First-principles data

## tetragonal Cu2IrWRe2S8 (I-42m)
r²SCAN results
average volume per atom: 16.8 Å³/atom

## kesterite copper zinc germanium sulfide
r²SCAN results
average volume per atom: 18.5 Å³/atom

## hexagonal ZrOs3B2 (P6/mmm)
r²SCAN results
average volume per atom: 12.9 Å³/atom

## Sr2TiSiO6 (P212121)
r²SCAN results
average volume per atom: 13.5 Å³/atom

## cubic V4Fe8Ga3Si (Pm-3m)
r²SCAN results
average volume per atom: 11.9 Å³/atom

## cubic Cu3O4 (Pm-3n)
r2SCAN+U results
average volume per atom: 10.4 Å³/atom

## CrSnF7 (P4/mbm)
r2SCAN+U+rVV10 results
average volume per atom: 12.4 Å³/atom

## tetragonal Ba2SrGe2 (P4/mbm)
r²SCAN results
average volume per atom: 35.6 Å³/atom